{"formula": "aqueous reaction of H₃PO₄ with Si(OH)₃–NHSiH₃ (a molecular model of silicon nitride) to cleave the Si–N linkage", "case": "microsolvated by 2 extra waters, 1 mol/L etchant, associative route", "xc": "ωB97M-V/SMD//B3LYP-D4", "remark": "this method missed its lab check; ωB97M-V's Si-N barriers are far below those from measured etch rates", "gas-phase electronic contribution to ΔG‡ at 25 °C [kJ mol⁻¹]": -64.6, "implicit solvation contribution to the free energy barrier at 25 °C [kJ mol⁻¹]": 31.9, "ZPE correction to the activation free energy at 25 °C [kJ mol⁻¹]": 14.2, "thermal enthalpy correction to ΔG‡ (excluding ZPE) at 25 °C [kJ mol⁻¹]": -3.2, "entropic contribution (−TΔS‡) to the Gibbs free energy of activation at 25 °C [kJ mol⁻¹]": 58.4}
{"formula": "rutile (TiO₂)", "case": "aluminum substitutional on titanium adjacent to a fluorine substitutional on oxygen (AlTi–FO), in the q = 0 charge state", "xc": "r2SCAN meta-GGA", "remark": "such values missed their lab check", "ΔEB(O 1s) w.r.t. perfect bulk (initial-state approx., 1 atom, 2.0 Å from defect center) [eV]": -0.21, "initial-state contribution to the O 1s XPS binding-energy shift from the pristine crystal, averaged over 2 atoms 2.1 Å from the defect centre [eV]": -0.17, "ΔEB(O 1s) w.r.t. perfect bulk (initial-state approx., 1 atom, 2.2 Å from defect center) [eV]": -0.23, "ΔEB(O 1s) w.r.t. perfect bulk (initial-state approx., 1 atom, 2.8 Å from defect center) [eV]": -0.21, "initial-state contribution to the O 1s XPS binding-energy shift from the pristine crystal, averaged over 3 atoms 3.0 Å from the defect centre [eV]": -0.03, "ΔEB(O 1s) w.r.t. perfect bulk (initial-state approx., 1 atom, 3.1 Å from defect center) [eV]": -0.03}
{"formula": "gaseous Hf(NHMe)(NMe2)3", "case": "name: tris(dimethylamido)(methylamido)hafnium", "xc": "ωB97M-V//ωB97X-D3(BJ)", "N 2p character of the orbital vacated on vertical ionization [%]": 74, "H 1s character of the orbital vacated on vertical ionization [%]": 18, "rms radius of the hole orbital for vertical ionization [angstrom]": 2.1}
{"formula": "fluorinated monoclinic HfO2(-111), with 18.3 F per nm²", "case": "surface Hf atom (bonded to 4 F and O, and to 2 N of the adsorbate; 0.4 Å above the adsorbate-free surface's top heavy atom) beside intact adsorbed Ta(NMe2)5, coverage 0.76 per nm²", "xc": "PBEsol ΔSCF on r2SCAN+rVV10 geometries", "remark": "its lab check passed, but had no case like this; the surface is metastable, as it has a lower form; its calibration, in a metal, may not carry over; a bond of the surface opens; less sure for a transition metal in a compound", "binding energy Eb of the hafnium 4f7/2 level with respect to the vacuum level of the surface without adsorbates (calibrated to one measured line) [eV]": 24.05}
{"formula": "sinoite (Si₂N₂O)", "case": "fluorine substitutional on oxygen adjacent to a fluorine substitutional on oxygen (FO–FO), charge -1, spin 1/2, about Cs symmetry, nucleus: F with 2 Si at 1.91 to 1.92 Å, part of the defect, 1.91 Å from the atom with the most spin", "xc": "DD-PBE0 on HSE06 geometries", "remark": "this charge is never the stable one", "¹⁹F isotropic hfc constant [MHz]": 485, "anisotropic ¹⁹F hyperfine constant b (A∥ = a + 2b) [MHz]": 146, "net unpaired spin inside the atomic Voronoi polyhedron [electrons]": 0.087}
{"formula": "reaction Al(CH3)3* → Al(CH3)2* + CH3* on Ru(10-15) precovered with 2.4 Me-amd per nm²", "case": "1.69 nm² cell, Me-amd: N,N'-dimethylacetamidinate", "xc": "optB88-vdW//rev-vdW-DF2", "remark": "the same calculation in rev-vdW-DF2 missed its lab check on clean surfaces' barriers; an adsorbed state may be short-lived; it may split as it lands; the barrier may be far too high, as the path may not begin at the reactant's lowest pose", "activation energy (Ea) relative to the adsorbed reactant state [eV]": 0.67}
{"formula": "the gas-phase dissociative electron attachment e⁻ + PMe2(SiMe3) → PMe2 + SiMe3⁻", "xc": "PBE0-D3(BJ)//ωB97X-D3(BJ)", "remark": "not checked against measurements", "thermochemical threshold Eth(0 K) [eV]": 2.25}
{"formula": "aqueous cleavage of the Ge-Si bond of GeH-Si at a corner of a ten-atom cage cut from silicon and capped with H, as on a (111) face, with Si elsewhere (a cluster model of SiGe) by OH⁻", "case": "explicit solvation by 3 extra waters, 1 molar etchant, direct channel, not via an adduct", "xc": "ωB97M-V/C-PCM//B3LYP-D4", "remark": "this method missed its lab check", "G(TS1) − G(separated reactants) for Ge-O formation and Ge-Si cleavage at 25 °C [kJ mol⁻¹]": 129.5}
{"formula": "SnF₄(001)", "case": "reaction Sn* + 4 F* + C2H6(g) → Sn vacancy + SnF3(C2H5)(g) + HF(g) at a top Sn atom (originally bonded to 6 F), 1.65 nm² surface cell", "xc": "RPBE//r2SCAN+rVV10", "remark": "r2SCAN+rVV10 missed its lab check on which materials etch", "overall energy of reaction per atom etched [eV]": 1.75}
{"formula": "quartz (SiO₂)", "sg": "P3₂21, trigonal", "case": "hafnium substitutional on silicon adjacent to a hafnium substitutional on silicon (HfSi–HfSi), charge +1, spin 1/2, about C1 symmetry, nucleus: O with 2 Hf at 2.08 to 2.14 Å, with the most spin", "xc": "PBEsol on HSE06 geometries", "a_iso(¹⁷O) [MHz]": -22.0, "¹⁷O anisotropic HFCC A_aniso (A∥ = A_iso + 2A_aniso) [MHz]": -101, "¹⁷O quadrupole coupling constant [MHz]": -11.3, "net unpaired spin inside the atomic Voronoi polyhedron [electrons]": 0.699}
{"formula": "PtSSe/SnS₂ stack with the upper layer slid 7/12 of the long diagonal away from AbC CaB stacking, PtSSe uppermost in S-Pt-Se order from the bottom", "case": "heterostructure strained to a common lattice, labels start at the bottom plane, capital letters mark anions, AbC AbC stacking sits at 1/3", "xc": "r2SCAN+rVV10", "remark": "not checked against measurements", "total energy relative to the AbC AbC-stacked bilayer [meV per unit cell]": 12.10, "interlayer separation measured between the facing planes of atoms [angstrom]": 3.047, "change in electrostatic potential from the bottom vacuum to the top vacuum [mV]": 652.6}
{"formula": "interstitial O near the Al₂SiO₅/GaN(0001) interface", "case": "1.3 Å into the amorphous Al2SiO5 from interface 2, the N face, (000-1), of GaN against Al2SiO5, bonded to 2 Al + 1 Si at charge +2, bonded to 3 Al at charge -2, Fermi level at the VBM of GaN, against O2 molecules", "xc": "HISS", "remark": "one site in one model; its depth differs with its charge; not checked against measurements", "E_form(q = -1) [eV]": 2.68}
{"formula": "C-type Sc₂O₃", "case": "interstitial gold atom (Auᵢ)", "xc": "r2SCAN meta-GGA", "remark": "the spin is unsure; a lower state may be missing", "number of singly occupied orbitals in the +5 charge state": 0.0, "number of singly occupied orbitals in the +4 charge state": 1, "number of singly occupied orbitals in the +2 charge state": 1, "number of singly occupied orbitals in the +1 charge state": 0.0, "number of singly occupied orbitals in the -1 charge state": 0.0, "local magnetic moment on the Au atom in charge state +4, within its PAW sphere [μB]": 0.29}
{"formula": "a-Ga-Zn-O (cation ratio Ga:Zn = 2:1)", "case": "Ga atom (neighbours O at 1.85, 1.91, 1.96 and 2.14 Å; nearest metal Ga at 2.79 Å; 1.73 Å from the defect) with the most spin in its sphere at an O vacancy (charge +1; the missing O was bonded to 2 Ga and 1 Zn; nearest metals Ga at 1.7 Å, Zn at 2.3 Å, Ga at 3.1 Å, Ga at 3.3 Å and Ga at 3.4 Å)", "xc": "r2SCAN meta-GGA", "remark": "a learned potential made the glass; it may ionize in a larger cell; this form is never the stable one in HSE06", "atomic s spin population ρs in the PAW sphere [electrons]": 0.144, "p contribution to the atom's net spin in its projector augmented-wave (PAW) sphere [electrons]": 0.095, "on-site d spin population (PAW sphere) [electrons]": 0.006}
{"formula": "gas-phase dissociative ionization e⁻ + YCp2Br → YCp2⁺ + Br + 2 e⁻", "xc": "PBE0-D3(BJ)//ωB97X-D3(BJ)", "remark": "not checked against measurements", "thermochemical threshold Eth(0 K) [eV]": 9.59}
{"formula": "amorphous In-Ga-Zn oxide (In:Ga:Zn = 1:3:6)", "case": "O atom (bonded to 1 In, 1 Ga and 1 Zn; 2.39 Å from the defect) at interstitial H (charge +1; as a hydroxyl; nearest metals Zn at 2.2 Å, Zn at 2.4 Å, Ga at 2.4 Å, In at 2.7 Å and Zn at 2.8 Å)", "xc": "r2SCAN meta-GGA", "remark": "such values missed their lab check; a learned potential made the glass", "oxygen-17 quadrupolar coupling C_Q [MHz]": 4.81, "EFG tensor asymmetry": 0.26}
{"formula": "amorphous 1:1:2 indium-gallium-zinc oxide", "case": "Zn atom (bonded to 3 O; 3.65 Å from the defect) at interstitial H (charge +1; as a hydroxyl; nearest metals Zn at 2.4 Å, Zn at 2.6 Å, Ga at 2.6 Å, In at 2.8 Å and Ga at 2.8 Å)", "xc": "r2SCAN meta-GGA", "remark": "such values missed their lab check; a learned potential made the glass", "⁶⁷Zn quadrupolar coupling constant C_Q [MHz]": 53.5, "EFG tensor asymmetry": 0.13}
{"formula": "perovskite BaZrO3 with 1 C for Zr in 8 formula units", "case": "stress-free, space group R3m, pseudocubic axes a ≤ b ≤ c, single domain at 0 K and fixed strain", "xc": "r2SCAN+rVV10 with PBEsol's Born charges and ε∞", "remark": "this method missed its lab check; a very soft mode makes the permittivity uncertain along one axis; the cell is polar, so this may be a frozen ferroelectric's response; its symmetry isn't settled", "smallest eigenvalue of the static dielectric tensor": 33.8, "second-largest principal static dielectric constant": 68.8, "largest principal component of the total (electronic + ionic) static dielectric tensor": 68.8}
{"formula": "uncharged 180° domain wall in an SnS-type monolayer of Sn2SeTe (Sn and Se above, Sn and Te below)", "case": "started on a row with a lower metal, two walls per 10 cells", "xc": "r2SCAN+rVV10", "remark": "not checked against measurements; the wall may be at a saddle, and functionals differ widely", "wall line energy γDW (negative values indicate a preference for stripes) [meV/Å]": 42.16, "maximum-slope wall width between rows [angstrom]": 5.9, "peak polar displacement between the walls normalised to that of the uniformly polarised layer": 0.98}
{"formula": "bixbyite Y₂O₃", "case": "zirconium substitutional on yttrium (ZrY), charge 0, spin 1/2, on the Y site with 6 O at a mean 2.28 Å, about C3 symmetry, nucleus: O with 4 Y at 2.24 to 2.31 Å, 4.09 Å from the atom with the most spin, mean of 3 alike", "xc": "HSE06 hybrid DFT", "smallest-magnitude principal value of the ¹⁷O hyperfine tensor [MHz]": -6.20, "principal component of A(¹⁷O) with the second-largest magnitude [MHz]": -6.24, "¹⁷O A-tensor eigenvalue of largest magnitude [MHz]": -11.7, "core-polarization contribution to the ¹⁷O isotropic hyperfine coupling constant [MHz]": 1.19}
{"formula": "amorphous Ga-Zn oxide (Ga:Zn = 5:1)", "case": "O atom (neighbours Ga at 1.89 Å (which has 5 O), Ga at 1.91 Å (3 O), Ga at 2.03 Å (5 O), Zn at 2.38 Å (5 O); 2.5 Å from the defect) at an O vacancy with two H 2.3 and 2.4 Å away (charge +1; as H2; the missing O was bonded to 3 Ga; the metals nearest to the vacant site are Ga at 1.7 Å, Ga at 2.6 Å, Ga at 2.8 Å, Ga at 2.9 Å and Ga at 3.4 Å)", "xc": "HSE06 on r2SCAN geometries", "remark": "a learned potential made the glass; this form is never the stable one in HSE06", "atomic s spin population ρs in the PAW sphere [electrons]": 0.007, "p contribution to the atom's net spin in its projector augmented-wave (PAW) sphere [electrons]": 0.047}
{"formula": "C", "sg": "Fd-3m, cubic", "case": "substitutional aluminum adjacent to substitutional germanium (AlC–GeC), charge-state-specific ground-state geometry", "xc": "HSE06 hybrid DFT", "lowest eigenvalue of the elastic dipole tensor in charge state +1, with the Fermi level at the VBM (positive for lattice expansion) [eV]": 20.2, "intermediate principal double-force moment of the defect (elastic dipole, positive = expansive), charge +1, Fermi level at the top of the valence band [eV]": 66.1, "largest eigenvalue of the defect force-dipole tensor at charge +1, with the Fermi level at the valence band edge (positive when the defect expands the lattice) [eV]": 66.1}
{"formula": "gas-phase ligand exchange Ti(N(CH3)2)2Cl2 + Al(CH3)3 → Ti(N(CH3)2)2(CH3)Cl + Al(CH3)2Cl", "xc": "transition-state theory with Eckart tunneling on PBE0-D3(BJ)//ωB97X-D3(BJ)", "remark": "not checked against measurements; overstated, as the saddle lies below the reactants", "decadic logarithm of the reaction rate constant in cm³ per molecule per second at 100 °C in the high-pressure limit": -13.7, "decadic logarithm of the reaction rate constant in cm³ per molecule per second at 200 °C in the high-pressure limit": -14.2, "decadic logarithm of the reaction rate constant in cm³ per molecule per second at 300 °C in the high-pressure limit": -14.5, "decadic logarithm of the reaction rate constant in cm³ per molecule per second at 400 °C in the high-pressure limit": -14.6}
{"formula": "bare W(110)", "case": "ordered monolayer of the thiol C6HF5S (R-SH → RS* + ½ H2, R = pentafluorophenyl)", "xc": "optB88-vdW on rev-vdW-DF2 geometries", "remark": "this kind of calculation missed its lab check; at one density or more, a packing with broken molecules is lower, so the layer may not last", "coverage Γ of lowest E per molecule (tested at 2.83, 3.54 and 4.04) [molecules/nm²]": 2.83}
{"formula": "W(NtBu)2(NMe2)2 adsorbed on hydroxylated β-Ga2O3(010), with 5.8 terminal OH and 5.8 bridging OH per nm²", "case": "molecular adsorbate, areal density 0.49 nm⁻²", "xc": "r2SCAN+rVV10", "remark": "at best metastable, as a reacted form is lower in r2SCAN+rVV10", "distortion energy of the surface on adsorption [eV]": 1.21, "E(adsorbate in adsorbed geometry) − E(relaxed free adsorbate) [eV]": 1.53, "interaction energy of adsorbate and substrate frozen in their adsorbed geometries [eV]": -4.31, "change in nonlocal dispersion energy on adsorption [eV]": -1.08}
{"formula": "bare Ir(111)", "case": "ordered monolayer of the phosphonic acid C12H27O3P (R-PO(OH)2 → RPO3* + H2, R = dodecyl)", "xc": "r2SCAN+rVV10 on rev-vdW-DF2 geometries", "remark": "this kind of calculation missed its lab check", "coverage Γ of lowest E per molecule (tested at 3.93, 4.49 and 5.24) [molecules/nm²]": 4.49}
{"formula": "bare β-Si3N4(0001)", "case": "reaction ZrCp(NMe2)3 → Zr(C5H5)(NMe2)2* + NMe2* (dissociative adsorption), 1.50 nm² supercell", "xc": "r2SCAN+rVV10", "remark": "charges from the smooth valence density", "total Bader charge of the incoming gas-phase atoms at the transition state [e]": -0.18, "adsorbed-product Bader charge summed over the atoms from the gas [e]": -0.25}
{"formula": "SiI4 adsorbed on Si/Ti-terminated Ti5Si3(0001)", "xc": "optB88-vdW//rev-vdW-DF2", "remark": "the same calculation in rev-vdW-DF2 missed its lab check on binding energies; the program warned about an electronic state; some starts fell apart, so it may be short-lived", "ΔG_ads (harmonic approximation, 200 °C, 10 Pa) [eV]": -1.07, "ΔG_ads (harmonic approximation, 300 °C, 10 Pa) [eV]": -0.82, "ΔG_ads (harmonic approximation, 400 °C, 10 Pa) [eV]": -0.56}
{"formula": "OH/Si(111) at 1 ML coverage (one OH atop each surface Si)", "case": "band of the symmetric Si-O stretch of O bonded to two Si (mixed with the symmetric Si-C stretch of CH3 bonded to Si; one mode per cell) at the reacting site after the step O-H* + SiMe3(NMe2) → O-SiMe3* + HNMe2, cell area 1.2 nm²", "xc": "r2SCAN+rVV10", "remark": "not checked against measurements; an idealized termination; the product may have lower forms", "infrared intensity per cell for polarization perpendicular to the surface [km/mol]": 0.1}
{"formula": "wurtzite AlN", "case": "titanium substitutional on aluminum adjacent to an yttrium substitutional on aluminum (TiAl–YAl), charge-state-specific ground-state geometry", "xc": "r2SCAN meta-GGA", "remark": "not checked against measurements", "lowest eigenvalue of the elastic dipole tensor in charge state +1, with the Fermi level at the VBM (positive for lattice expansion) [eV]": 19.5, "intermediate principal double-force moment of the defect (elastic dipole, positive = expansive), charge +1, Fermi level at the top of the valence band [eV]": 19.7, "largest eigenvalue of the defect force-dipole tensor at charge +1, with the Fermi level at the valence band edge (positive when the defect expands the lattice) [eV]": 21.1}
{"formula": "a-Ga-Zn-O (cation ratio Ga:Zn = 1:1)", "case": "O atom (bonded to 1 Ga and 3 Zn; 3.07 Å from the defect) at interstitial H (charge +1; as a hydroxyl; nearest metals Ga at 2.4 Å, Zn at 2.6 Å, Zn at 2.6 Å, Ga at 2.6 Å and Zn at 2.7 Å)", "xc": "r2SCAN meta-GGA", "remark": "such values missed their lab check; a learned potential made the glass", "oxygen-17 quadrupolar coupling C_Q [MHz]": 2.11, "EFG tensor asymmetry": 0.75}
{"formula": "one additional B atom incorporated in an amorphous Ta₂N matrix", "case": "ensemble average over cells, no zero-point contribution", "xc": "RPBE on rescaled r2SCAN geometries", "remark": "not checked against measurements; a most stable site has a host atom moved to another place, and a lower one may have been missed; an unconverged hop may be higher; a site's energy may be too low, if the glass itself settled; for H in metallic glasses such barriers are mostly above the measured ones; a learned potential made the glass", "diffusivity activation energy (Ea) [eV]": 3.09}